We ran DD-r2SCAN on Hf on In's site next to a vacancy of Ga in InGaZnO4 in P2/m (with its cations ordered, on the In site with 6 O neighbours at a mean 2.19 Å, net spin 2 μB at charge 0 and 1 μB at charge -1) (remark: one charge is never the lowest (negative U)) and found that its mass-weighted displacement ΔQ between charge states 0 and -1 is 3.58 amu^½ Å and its largest shift in atomic position between the relaxed 0 and -1 charge states is 0.26 Å.

When the O–C complex (O_i–C_i) in 4H-SiC (4H polytype, charge -1, Cs symmetry, local vibrational mode: the 3rd highest of 5 found about its light atoms, shared by the defect's C and O) is calculated with RPBE at r2SCAN's lattice (remark: may lie within the host's longitudinal optical band), the mode frequency (harmonic) is 1006 cm⁻¹.

When ZrBr4* + AlI3* → AlBrI3* + ZrBr3* on the Al-terminated (110) surface of D0₂₃ ZrAl3 is calculated with rev-vdW-DF2 (remark: further bonds break past the saddle), the zirconium-bromine distance in the activated complex (bond being broken) is 4.71 Å, the bromine-aluminum distance in the activated complex (bond being formed) is 2.87 Å, the ν‡ (magnitude of the imaginary frequency, fixed slab) is 51 cm⁻¹, the q_Bader(ads) at the TS is -2.42 e and the E_ZPE(TS) − E_ZPE(IS) is -0.02 eV.

When an O atom (neighbours In at 2.10 Å (which has 3 O), In at 2.10 Å (5 O), In at 2.24 Å (6 O); 2.3 Å from the defect) at an O vacancy (charge 0; the missing O was bonded to 4 In; nearest metals In at 1.4 Å, In at 2.0 Å, In at 2.4 Å, In at 2.8 Å and Zn at 3.7 Å) in a-In-Zn-O (cation ratio In:Zn = 2:1) (broadening of 1 eV, energy axis shifted so the ZnO peak matches experiment) is calculated with r2SCAN with a full core hole (remark: not checked against measurements; a learned potential made the glass), the O K-edge XAS peak cross-section (1st of 4 peaks) is 0.76 Mb, the O K-edge XAS peak cross-section (peak 2 of 4) is 0.82 Mb, the peak absorption cross section σ_peak at the oxygen K edge (3rd peak out of 4) is 0.70 Mb and the oxygen K-edge X-ray absorption cross section at peak 4 of 4 is 0.44 Mb.

When an extra Li atom in amorphous TaB2 (relaxed from the largest voids, mean over sites) is calculated with PBEsol on r2SCAN geometries (remark: the same calculation in r2SCAN missed its lab check; a learned potential made the glass; other atoms move most in some hops; the glass settled further at some sites; single hops understate the barrier to diffusion), the lowest single-hop migration barrier is 2.45 eV and the solution energy at the transition state of the lowest-barrier hop (bulk Li reference) is 2.16 eV.

When an O atom (bonded to 1 In and 2 Ga; 3.16 Å from the defect) (the higher in coupling of 2 such) at interstitial H (charge +1; as a hydroxyl; nearest metals Ga at 2.5 Å, In at 2.9 Å, In at 2.9 Å, Ga at 3.0 Å and Ga at 3.2 Å) in amorphous In-Ga oxide (In:Ga = 1:2) is calculated with LAK on r2SCAN geometries (remark: such values missed their lab check; a learned potential made the glass; the structure isn't a minimum in HSE06), the C_Q(¹⁷O) is 4.72 MHz.

We ran B3LYP-D4/C-PCM on the intermediate in the aqueous cleavage of the Si-N bond of Si(NH2)3-NH2 (a cluster model of silicon nitride) by water (no further explicit waters, etchant at 1 mol/L, associative path; at this point: adduct) and found that its Si(central)–N(leaving) bond length is 2.127 Å, its length of the new Si-O bond is 1.745 Å and its angle θ between the newly formed bond and the bond to the leaving group (LG) is 178 °.

When a lone Co adatom on the Bi-alloyed Al(111) surface, with Bi in 25% of top-layer sites is calculated with transition-state theory on PBEsol (remark: not checked against measurements; the adatom is metastable, as it's lower once it enters or rearranges the surface; the adatom is partly embedded, or the surface buckles under it; the added element's arrangement is assumed; the prefactor is assumed, and may be tenfold off), the hop frequency per pathway in the easiest direction at 25 °C is 640 s⁻¹, the hop frequency per pathway in the easiest direction at 100 °C is 81000 s⁻¹, the hop frequency per pathway in the easiest direction at 250 °C is 2.2e+07 s⁻¹ and the hop frequency per pathway in the easiest direction at 400 °C is 5.3e+08 s⁻¹.

We ran r2SCAN ΔSCF on an O atom (bonded to 3 Hf at 1.98 to 2.13 Å; 3.4 Å from the defect's centre; 4.3 Å into the monoclinic HfO2(001) from the electrode's outer plane) at Nb on Hf's site (2.2 Å into the monoclinic HfO2(001) from the electrode's outer plane) in a stack of Ti3AlC(001)/monoclinic HfO2(001)/Ti3AlC(001) (remark: atoms' shifts narrowly missed their lab check; one small model of the interface; the stack's own moments are left out) and found that its O 1s BE shift vs. the same atom without the defect is -0.81 eV.

We ran DFT-r2SCAN on one impact of a neutral 25 eV Ar atom on bare (100) face of Si with tilted dimers in p(2×2) periodicity (incident at 75° from the normal, on a line that passes 0.90 Å from Si at the top and 1.96 Å from Si 0.7 Å below the top, slab at 0 K, at the moment of the greatest force on the projectile) (remark: not checked against measurements; one trajectory, not a mean) and found that its potential energy U, with U = 0 for the slab at rest and the projectile infinitely far away is 4.55 eV.

When V_P + H near the interface of In0.5Ga0.5As strained to the in-plane lattice of InP(001) (2.3 Å from interface 1 on the InP side) is calculated with DFT-HSE06 (remark: one site in one model; not checked against measurements), the binding energy (positive if bound) relative to interstitial H 7.0 Å into the InP (Fermi level at the VBM of In0.5Ga0.5As) is 0.68 eV, the binding energy (positive if bound) relative to interstitial H 7.0 Å into the InP (Fermi level at mid-gap of In0.5Ga0.5As) is 0.68 eV and the binding energy (positive if bound) relative to interstitial H 7.0 Å into the InP (Fermi level at the CBM of In0.5Ga0.5As) is 1.17 eV.

When antisite disorder in RuAl in Pm-3m (long-range order parameter 0.75, where 1 is ordered and 0 random, begun with parallel moments, atoms at rest, averaged over directions) is calculated with LDA + Kubo-Greenwood on PBEsol geometries (remark: not checked against measurements), the spin-up residual resistivity (spin parallel to the initial moments) is 320 μΩ·cm and the ρ_0↓ (↓ = spin antiparallel to the starting moments) is 320 μΩ·cm.

When an O atom (neighbours Zn at 1.99 Å (which has 4 O), Zn at 2.09 Å (4 O), In at 2.10 Å (5 O), In at 2.25 Å (6 O); 1.68 Å from the defect) at an O vacancy (charge +2; the missing O was bonded to 2 In and 2 Zn; nearest metals Zn at 1.9 Å, In at 1.9 Å, Zn at 2.0 Å, In at 2.5 Å and Zn at 3.0 Å) in a-In-Zn-O (cation ratio In:Zn = 1:2) (broadening of 1 eV, energy axis shifted so the ZnO peak matches experiment) is calculated with LAK with a full core hole on r2SCAN geometries (remark: such values missed their lab check; a learned potential made the glass), the energy of the 5th of 5 peaks in the oxygen K-edge X-ray absorption spectrum is 546.4 eV.

When the band of the O-H stretch of hydrogen-bonded OH bonded to Si (2 modes per cell) at the reacting site after the step Hf-O-H* + SiH(NMe2)3 → Hf-O-SiH(NMe2)2* + HNMe2 (earlier: HfCl4 binds at O-H and loses Cl as HCl, then H2O replaces the grafted group's Cl with OH, releasing HCl (three times)) on SiO2(101) (α-cristobalite, 4.9 single silanols/nm²) (1.6 nm² per periodic cell) is calculated with DFT-PBEsol (remark: such values missed their lab check in r2SCAN+rVV10; the product may have lower forms), the intensity-weighted band centre (harmonic) is 2969 cm⁻¹.

When an Ag atom occupying a Si lattice site (Ag_Si) in zincblende Si0.5Ge0.5 (an ordered alloy, charge -1, spin 1, about C3v symmetry, nucleus: Ge with 4 Si at 2.39 to 2.40 Å, 6.12 Å from the atom with the most spin, mean of 3 alike) is calculated with DD-PBE0 on HSE06 geometries (remark: the ground state is unsure; the isotropic part lacks core polarization), the a_iso(⁷³Ge) is -3.17 MHz and the anisotropic ⁷³Ge hyperfine coupling constant b (A∥ = a + 2b) is -0.64 MHz.

When the Ni-H pair (Ni on Cu's site and interstitial H) in Cu in Fm-3m (108-site supercell, 3.99 Å apart, sharing 1 host neighbour, H beside 6 Cu) is calculated with RPBE on rescaled r2SCAN geometries (remark: not checked against measurements), the binding energy of the complex (positive if association is favoured) is 0.012 eV.

When the Y–C complex (Y_Zr–C_O) in monoclinic ZrO2 (charge 0, spin 1/2, on the O site with 3 Zr at a mean 2.09 Å, about C1 symmetry, nucleus: O with 1 C at 1.44 Å and 3 Zr at 2.24 to 2.26 Å, 1.44 Å from the atom with the most spin) is calculated with DFT-HSE06, the ¹⁷O isotropic hyperfine coupling constant is -9.43 MHz, the anisotropic ¹⁷O hyperfine coupling constant b (A∥ = a + 2b) is -12.1 MHz, the e²qQ/h for ¹⁷O is -7.18 MHz, the nuclear quadrupole coupling asymmetry η is 0.39, the ∫(ρ↑ − ρ↓) dV over the atom's Voronoi cell is 0.074 electrons and the l = 0 projected spin population in the atom's PAW sphere is 0.001 electrons.

We ran ωB97M-V/C-PCM//B3LYP-D4 on the aqueous cleavage of the Y-O bond of Y(OH)2(H2O)-OY(OH)2(H2O) (a cluster model of Y2O3) by HF with H3O⁺ (3 further explicit waters, etchant at 1 mol/L, its parts already together, a path on which the metal first binds the new group) (remark: this method missed its lab check; includes the metal's uptake of water; the metal may hold too few waters; forms with a further bridge, which can be much lower, were left out) and found that its Gibbs free energy of the reactant complex relative to the separated reactants at 25 °C is -250.3 kJ/mol, its free energy of the Y–F bond-forming transition state TS1 relative to the isolated reactants at 25 °C is -239.1 kJ/mol, its Gibbs energy with respect to the infinitely separated reactants of the intermediate with the bond intact and a new group other than water coordinated to the metal at 25 °C is -289.6 kJ/mol, its ΔG(isolated reactants → transition state 2) for cleavage of the Y–O bond at 25 °C is -234.3 kJ/mol and its Gibbs energy ΔG of the post-reactive complex relative to the reactants at infinite separation (25 °C) is -256.6 kJ/mol.

When the gas-phase oxidative addition Cu(hfac) + CH3CH2I → Cu(C2H5)(hfac)I (hfac: hexafluoroacetylacetonate) is calculated with PBE0-D3(BJ)//ωB97X-D3(BJ) (remark: the same calculation in ωB97M-V missed its lab check on activation energies; backside and radical paths weren't searched), the H(TS) − H(separated reactants) at 298 K on the singlet (S = 0) surface is -48.0 kJ/mol.

When a Co atom occupying an Al lattice site (Co_Al) in AlN (defects of charge +2 at 1×10²⁰ cm⁻³, no scattering by free electrons or holes, mean over crystal directions) is calculated with PBEsol (partly with r2SCAN force constants) + T-matrix and Boltzmann transport (remark: the same calculation in r2SCAN missed its lab check on dopants that give free carriers; the defect's scattering is probably a little low; from a small supercell, whose images affect the defect strongly), the lattice thermal conductivity κ_L at 300 K for a boundary mean free path of 20 nm is 26.5 W/(m·K), the lattice thermal conductivity κ_L at 300 K for a boundary mean free path of 100 nm is 53.6 W/(m·K) and the lattice thermal conductivity κ_L at 300 K for a boundary mean free path of 1000 nm is 96.1 W/(m·K).

When a CuInP2S6-type monolayer of CuGaP2S6 (lowest form kept from a search in a 2×1 cell, on the polar form's lattice, space group P21) is calculated with r2SCAN+rVV10 (remark: not checked against measurements; only roughly relaxed, and may have returned to the polar or another known form), the ΔE relative to the polar state is 14 meV per 10-atom cell, the magnitude of the electrostatic potential drop across it is 0.00 V and the distance between the top and bottom atomic planes is 4.31 Å.

When the breaking of the Hf-O bond by HF(aq) in hafnium silicate modeled as the cluster HfF3-OSi(OH)3 (with 3 extra explicit water molecules and 1 M etchant, route where the new group first attaches to the metal) is calculated with ωB97M-V/SMD//B3LYP-D4 (remark: this method missed its lab check; in ωB97M-V/SMD it lies below a neighboring minimum, so is no barrier from that side; includes the metal's uptake of water; the metal may hold too few waters; forms with a further bridge, which can be much lower, were left out), the free energy of the hydrogen-transfer transition state TS2 with respect to the isolated reactants at 25 °C is -88.4 kJ/mol.

When an interstitial Co atom (Co_i) in ordered Hf0.5Zr0.5O2 in No. 65 is calculated with DFT-r2SCAN (remark: this charge state isn't settled), the nearest-neighbour distance d_NN of Co (neighbour: O), charge +2 is 1.91 Å.

When a neutral C atom on As's site in clean AlAs(001)-c(4×4)β (1.28 nm² cell) is calculated with HSE06-D3(BJ)//r2SCAN+rVV10 (remark: r2SCAN+rVV10 missed its lab check; a carrier lies partly on the slab's underside; its electronic state is in doubt; may include the trapping of the dopant's carrier), the energy of the substituent in the top layer relative to layer 8 (negative if favourable) is 0.42 eV, the segregation energy from the eighth atomic layer to the second atomic layer (a fourfold site next to two anions) (negative if favourable) is -0.24 eV, the segregation energy from the eighth atomic layer to the second atomic layer (a threefold site next to one anion) (negative if favourable) is -0.07 eV, the segregation energy from the eighth atomic layer to the fourth atomic layer (negative if favourable) is -0.84 eV and the 8th-to-6th-layer segregation energy (negative if favourable) is 0.00 eV.